| crystal | space group | system | method | remark | result |
|---|---|---|---|---|---|
| HfO₂ | Pca2₁ | substitutional La impurity at the Hf site, spin-1 center in the +1 charge state, symmetry close to C1 | PBEsol on HSE06 geometries | a lower, rearranged state exists; the defect's images may have set the spin's place; the electron may be partly the host's own | combined contribution of all hafnium atoms to the net spin magnetisation -0.04 electrons; combined contribution of all lanthanum atoms to the net spin magnetisation 0.05 electrons; combined contribution of all oxygen atoms to the net spin magnetisation 1.99 electrons |
| HfSiO₄ | I4₁/amd | pair made of an O vacancy and a substitutional Ti impurity at the Hf site, q = -1, S = 1/2, approximate Cs symmetry | PBEsol on HSE06 geometries | - | combined contribution of all hafnium atoms to the net spin magnetisation 0.01 electrons; combined contribution of all oxygen atoms to the net spin magnetisation 0.07 electrons; combined contribution of all silicon atoms to the net spin magnetisation 0.00 electrons; combined contribution of all titanium atoms to the net spin magnetisation 0.92 electrons |
| HfZrO₄ | Pc | substitutional Ta impurity at the Hf site, polar orthorhombic polymorph, (001) planes occupied alternately by hafnium and zirconium, defect with net charge 0, electron spin 1/2 and symmetry close to C1 | DD-PBE0 on HSE06 geometries | - | combined contribution of all hafnium atoms to the net spin magnetisation 0.01 electrons; combined contribution of all oxygen atoms to the net spin magnetisation 0.23 electrons; combined contribution of all tantalum atoms to the net spin magnetisation 0.68 electrons; combined contribution of all zirconium atoms to the net spin magnetisation 0.07 electrons |